Formula, Space group, Method, Result
monoclinic C15H14N2O3, #15, r2SCAN+rVV10, n-type DOS effective mass 3.8 m0; electron effective density of states (Nc) at 300 K 1.9e+20 cm⁻³; CB1–CB2 separation 0.21 eV; hole mass 8.3 m0; hole DOS mass mdh 16 m0; effective valence band density of states (300 K) 1.6e+21 cm⁻³
Fr2Pu2O7, C2/m, r2SCAN meta-GGA, n-type DOS effective mass 9.8 m0; electron effective density of states (Nc) at 300 K 7.7e+20 cm⁻³; ΔE to next CB (same spin) 0.18 eV; opposite-spin CB edge relative to the overall CB minimum 0.60 eV; hole mass 2.5 m0; hole DOS mass mdh 2.3 m0